First-principles data

rev-vdW-DF2 run on pristine (111) facet of Al, ordered monolayer of the sulfonic acid C4H10O3S (R-SO3H → RSO3* + ½ H2, R = butyl), grafting density 4.84 molecules/nm², 1 per simulation cell (remark: this kind of calculation missed its lab check; such changes were mostly too negative; a thicker slab binds a little more weakly) finished: coating-induced work function change = -1.99 eV
G0W0@ωB97X-D3(BJ)//ωB97X-D3(BJ) run on gaseous SiH2F2, name: difluorosilane (remark: not checked against measurements) finished: ionization energy of occupied level 7, counted from the highest, degenerate levels grouped = 20.2 eV, ionization energy of occupied level 8, counted from the highest, degenerate levels grouped = 37.9 eV
r²SCAN run on tetragonal Nb4N3 (I4/mmm), vacancy-assisted Ga migration, substitutional on the Nb site, paired with V_Nb finished: Bader charge on Ga in the most stable configuration = 0.72 e, magnetic moment of Ga in the lowest-energy state = 0 μ_B, relaxation volume Ω_rel of the lowest-energy state = -4.1 Å^3, shortest Ga-N distance in the lowest-energy state = 2.23 angstrom, shortest Ga-Nb distance in the lowest-energy state = 2.75 angstrom
G₀W₀@r2SCAN + r2SCAN relaxation energies run on rhombohedral LN (R3c), Mn substituting for Li (remark: less sure for a partly filled d or f shell; an unsure finite-size correction; the carriers may be the host's own; a charge may not be stable; the host's gap is unsure; a doubtful quasiparticle; not converged with the cell's size; not checked against measurements) finished: (5+/6+) defect level above the top of the valence band = 0.47 eV
transition-state theory with Eckart tunneling on PW6B95-D3(BJ)//ωB97X-D3(BJ) run on Co(CH2CHCH2)(CO)3 + (CH3)2NNH2 → Co(CH3N(CH3)NH)(CO)3 + CH3CHCH2 (protonolysis, gas phase) (remark: the same calculation in ωB97M-V missed its lab check on rates) finished: log10(k∞/cm³ molecule⁻¹ s⁻¹) at 100 °C = -28.8, log10(k∞/cm³ molecule⁻¹ s⁻¹) at 200 °C = -26.2, log10(k∞/cm³ molecule⁻¹ s⁻¹) at 300 °C = -24.5, log10(k∞/cm³ molecule⁻¹ s⁻¹) at 400 °C = -23.2
PBEsol ΔSCF on r2SCAN+rVV10 geometries run on clean (-111) face of HfO2 in the monoclinic phase, F atom (bonded to C; one of 3 alike) of intact adsorbed CF3COOH, adsorbed at a surface density of 0.76 × 10¹⁴ per cm² (remark: not checked against measurements; at best metastable, as a reacted form is lower; a bond of the surface opens) finished: F 1s XPS chemical shift referenced to the F atom bonded to C in the free CF3COOH molecule = -1.68 eV
RPBE//rev-vdW-DF2 run on reaction TiCpCl3* + Si* → TiCpCl2* + SiCl* on Si/Ti-terminated C54-TiSi2(131) (axes a < b < c) (remark: this method puts whole depositions too far uphill) finished: energy of reaction with all species adsorbed separately = -0.84 eV
ωB97M-V/SMD//B3LYP-D4 run on Zr–N bond cleavage in Zr(OH)3-NH2 (a cluster model of an oxidized zirconium nitride surface) by HCl in aqueous solution, microsolvated by 3 additional H2O, c(preassociated etchant) = 1 mol/L, entering ligand first adds to the metal center (remark: this method missed its lab check; includes the metal's uptake of water; the metal may hold too few waters) finished: Gibbs energy of TS II relative to the separated reactants, Zr–O bond formation and Zr–N bond cleavage, 25 °C = -94.7 kJ mol⁻¹
harmonic transition-state theory on RPBE//rev-vdW-DF2 run on Si2H6* + F* → SiH3SiH2* + HF* at the Si-terminated (10-12) facet of TaSi2 with 15.7 F per nm² already preadsorbed, in-plane cell area 1.53 nm² (remark: the surface itself rearranges; the layer rearranges into a lower form than its reference; it may split as it lands; the layer rearranges into a higher form than its reference, and a lower one may exist; the layer has a lower arrangement that the search missed; the search may have missed a lower arrangement of the layer; may include a further rebuilding of the surface) finished: common logarithm of the rate constant of the forward reaction in s⁻¹ per site, at 200 °C and unit coverages = -19.8, common logarithm of the rate constant of the forward reaction in s⁻¹ per site, at 300 °C and unit coverages = -14.0, common logarithm of the rate constant of the forward reaction in s⁻¹ per site, at 400 °C and unit coverages = -10.0
LDA + Kubo-Greenwood on PBEsol geometries run on cubic AlMo3 (Pm-3n), O atoms randomly occupying interstitial sites, 12.0 defects per 100 lattice sites, static lattice, directionally averaged (remark: not checked against measurements) finished: residual (zero-temperature) resistivity = 135 μΩ·cm, residual resistivity per unit defect concentration = 11 μΩ cm per % of sites
HSE06-D3(BJ)//r2SCAN+rVV10 run on MnCl2(10-14), reaction Mn(OH)* + Cl* → Mn vacancy + MnCl(OH)(g) at a top Mn atom (originally bonded to 5 Cl), 1.58 nm² cell (remark: not checked against measurements) finished: energy change on desorption of the etch product = 3.48 eV
HSE06 at r2SCAN's lattice run on wurtzite gallium(III) nitride (P6_3mc), S-B pair (S_N–B_Ga), charge +1, Cs symmetry, local vibrational mode: the 2nd highest of 8 finished: harmonic frequency = 815 cm^-1
r²SCAN run on HfZrO4 (Pc), Sc on Hf's site next to a vacancy of O, on the O site with 2 Hf + 2 Zr neighbours at a mean 2.19 Å, net spin 1 μB at charge 0 and 0 μB at charge -1, in a metastable form at charge 0 (remark: the host also self-traps holes; such values missed their lab check) finished: free-to-bound emission linewidth at 0 K (hole capture in charge state -1) = 0.48 eV
RPBE on r2SCAN+rVV10 geometries run on wurtzite Al0.67Sc0.33N(0001) film sandwiched between Ti-terminated TiN(111) electrodes under short-circuit conditions, 8 cation planes thick, ordered alloy with zigzag chains of the rarer cation, rock-salt TiN strained to fit the film, single domain, with 1/3 O added for each outermost cation at its top interface (remark: not checked against measurements; the electrode is strained by up to 5.6%; an interface reacted) finished: up-polarity energy with respect to down polarity = -0.65 J m-2
RPBE + harmonic transition-state theory on rescaled r2SCAN geometries and vibrations run on cubic niobium monocarbide (NbC) (Fm-3m), interstitial B diffusion, in 1 bar B2H6 + 1 bar H2, dilute limit assumed, compound phases excluded (remark: not checked against measurements; the defect's cell may have distorted, which slightly raises its energy) finished: log10 P (permeability in atoms/m/s, T = 100 °C) = -31.2, log10 P (permeability in atoms/m/s, T = 400 °C) = -5.0, log10 P (permeability in atoms/m/s, T = 800 °C) = 7.3
r²SCAN run on hexagonal tantalum mononitride (TaN) (P-62m), interstitial S diffusion, ground state S on a N site with the N kicked out, highest saddle point for migration along [001], S coordinated by 4 Ta and 2 N, host Ta and N displaced from lattice sites finished: energy quantum of the softest of the three localised sulfur vibrations with the host held fixed = 35 meV, second-lowest of the three local vibrational mode energies of S (host atoms fixed) = 46 meV, highest of the three localised-mode energies of sulfur (frozen host) = 69 meV
ωB97M-V/SMD//B3LYP-D4 run on aqueous-phase scission of the silicon–oxygen bond in Si(OH)2F-OSi(OH)3 (a molecular model for SiO2) by H3PO4, microsolvated by 6 extra waters, 1 mol/L etchant, associative route (remark: this method missed its lab check) finished: electronic energy of the entrance-channel complex relative to the separated-reactant asymptote = -76.6 kJ mol⁻¹, ΔE‡_el (separated reactants → TS1, Si-O bond formation) = -58.9 kJ mol⁻¹, relative electronic energy of the first intermediate (adduct, separated reactants = 0) = -70.0 kJ mol⁻¹, electronic energy change from the isolated reactants to transition state 2 (hydrogen transfer) = -31.9 kJ mol⁻¹, ΔE_elec of INT2 (adduct) vs. separated reactants = -35.1 kJ mol⁻¹, electronic energy of TS3 (Si-O bond cleavage) relative to the separated reactants = -34.3 kJ mol⁻¹
ωB97M-V//r2SCAN+rVV10 run on SiH2(NEt2)2 adsorbed on Ge(100)-(2×1), with one OH and one H on each dimer, and every OH on the same side of the row, coverage 0.39 per nm², reacted: split into SiC8H22N2O (with OH from the surface, unbound) and H (on Ge), 1 Si-H bond opened (remark: not checked against measurements; other products may be lower) finished: ΔE_ads, reactive, from the gas phase (exothermic < 0) = -2.00 eV
rev-vdW-DF2 run on reaction Mo(N(CH3)2)4* → Mo(N(CH3)2)3* + N(CH3)2* on Mo(321) precovered with 3.0 N(CH3)2 per nm², in-plane cell area 1.67 nm² (remark: this method missed its lab check on clean surfaces' barriers) finished: activation barrier relative to the adsorbed reactant = 0.30 eV, apparent activation barrier, referenced to the gas-phase reactant = -1.71 eV
HSE06-D3(BJ)//r2SCAN+rVV10 run on bare GaAs (001) slab with a c(4×4)β surface reconstruction, reaction GeH4(g) → GeH3* + H* (dissociative adsorption) at the two atoms of one dimer (bare As and bare As), middle dimer in its block, cell area 1.28 nm² (remark: not checked against measurements) finished: adsorption energy before reaction (negative if bound) = -0.38 eV
HSE06 on r2SCAN geometries run on amorphous oxide of Ga and Zn in the atomic ratio 2:1, Zn atom (bonded to 5 O; to 4 O without the defect; 2.53 Å from the defect) at interstitial H (charge -1; as a hydroxyl; nearest metals Ga at 2.5 Å, Zn at 2.5 Å, Zn at 2.5 Å, Ga at 3.0 Å and Ga at 3.0 Å) (remark: such values missed their lab check; a learned potential made the glass; metals trap two of the electrons; includes a lasting rearrangement of the glass) finished: C_Q (e²qQ/h) of ⁶⁷Zn = 15.3 MHz
r2SCAN-D4//ωB97X-D3(BJ) run on GeH3OH + H2O → GeH2(OH)2 + H2 (gas-phase protonolysis) finished: enthalpy of reaction at 298 K = -39.9 kJ mol⁻¹
r²SCAN run on amorphous oxide of In and Zn in the atomic ratio 1:1, O atom (neighbours Zn at 1.97 Å (which has 4 O), In at 2.22 Å (4 O), In at 2.26 Å (5 O), In at 2.30 Å (5 O); 4.16 Å from the defect) at an O vacancy holding one H (charge 0; as H on metal; the missing O was bonded to 3 In; nearest metals In at 2.0 Å, In at 2.3 Å, Zn at 2.8 Å, In at 2.8 Å and Zn at 3.2 Å) (remark: not checked against measurements; a learned potential made the glass; it may ionize in a larger cell; this form is never the stable one in HSE06) finished: one-third of the trace of the ¹⁷O hyperfine tensor = -100 MHz, principal value of A(¹⁷O) with the smallest magnitude = -88.0 MHz, principal value of A(¹⁷O) with the second-largest magnitude = -89.0 MHz, ¹⁷O hyperfine coupling Azz (largest-magnitude principal value) = -124 MHz
r2SCAN with semicore states run on amorphous multicomponent oxide with In, Ga and Zn cations in a mole ratio of 4:1:1, In atom (bonded to 6 O at 2.10 to 2.28 Å), defect-free quenched configuration #5 (remark: such values missed their lab check, which had only other elements; a learned potential made the glass) finished: ¹¹⁵In C_Q = -221 MHz